Computed values

Calculations on PtAsO4 (I41md) with r2SCAN yield a bare plasma frequency ω_pl of 2.94 eV, a root mean square (RMS) electron velocity on the Fermi surface of 3.74 ×10⁵ m/s, a ρλ of 22.3 ×10⁻¹⁶ Ω m², a minimum plasma frequency of 1.11 eV, a largest intraband plasma frequency of 3.52 eV and a ρλ along the most favorable axis of 15.9 ×10⁻¹⁶ Ω m². With r2SCAN, we obtain for Cu₄PtLa (P6̄m2) a bare plasma frequency ω_pl of 4.29 eV, a root mean square (RMS) electron velocity on the Fermi surface of 5.30 ×10⁵ m/s, a ρλ of 15.1 ×10⁻¹⁶ Ω m², a minimum plasma frequency of 3.48 eV, a largest intraband plasma frequency of 5.58 eV and a ρλ along the most favorable axis of 9.84 ×10⁻¹⁶ Ω m². With r2SCAN, we obtain for Al₁₂Pt₆Sr (R3̄m) a bare plasma frequency ω_pl of 1.53 eV, a root mean square (RMS) electron velocity on the Fermi surface of 3.88 ×10⁵ m/s, a ρλ of 88.5 ×10⁻¹⁶ Ω m², a minimum plasma frequency of 1.46 eV, a largest intraband plasma frequency of 1.66 eV and a ρλ along the most favorable axis of 75.3 ×10⁻¹⁶ Ω m². With r2SCAN, we obtain for GaZnAu₂Mg (P3m1) a bare plasma frequency ω_pl of 6.13 eV, a root mean square (RMS) electron velocity on the Fermi surface of 10.8 ×10⁵ m/s, a ρλ of 14.6 ×10⁻¹⁶ Ω m², a minimum plasma frequency of 6.09 eV, a largest intraband plasma frequency of 6.15 eV and a ρλ along the most favorable axis of 14.5 ×10⁻¹⁶ Ω m².